Calculated properties

Ni(C2H5)Cl adsorbed on Al/Ni-terminated NiAl(110) was studied in rev-vdW-DF2, where its C–C bond length in the adsorbate equals 1.53 Å and its intramolecular Ni–Cl bond length of the adsorbed species equals 2.19 Å. Ti(N(CH3)2)2(C2H4)Cl adsorbed on Al-terminated γ-TiAl(110) was studied in rev-vdW-DF2, where its C–C bond length in the adsorbate equals 1.47 Å, its longest titanium-nitrogen bond length in the adsorbate equals 2.35 Å, its longest carbon-nitrogen bond length in the adsorbate equals 1.48 Å and its intramolecular Ti–Cl bond length of the adsorbed species equals 2.47 Å. Within rev-vdW-DF2, cyclo-CH2CH2CH2CH2CH2CH2 adsorbed on Mo(111) is found to have a C–C bond length in the adsorbate of 1.53 Å. Within rev-vdW-DF2, CH3CH2CH2CH3 adsorbed on RhAl(110) exposing both Al and Rh atoms is found to have a C–C bond length in the adsorbate of 1.52 Å.